First-principles data

| Crystal | Symmetry | Case | Method | Electron affinity [eV] |
|---|---|---|---|---|
| C₂₆H₂₈CdN₄O₈ (101̄) surface | P1̄ | H (out of HO) termination above H (out of CH₃), C, CH, C (out of CH), H (out of CH), C, CH₂ (out of CH₃), O, H, CH, O (out of HO) and CH₄N, from the bulk band edges | HSE06 | 2.22 |
| antifluorite Mg₂Si (110) surface | - | half a plane of Mg₂Si termination above Mg₂Si, from the bulk band edges | r²SCAN | 3.36 |
| SrCu2O2 | I41/amd | (101) surface, ending in half a plane of Cu over SrO, from the bulk band edges | r²SCAN | 1.04 |
| Ca₂AlTiSi₂O₉F (110) surface | P1 | 2 O termination above 2 O and Ca₂AlTiSi₂OF, from the bulk band edges | r²SCAN | 3.67 |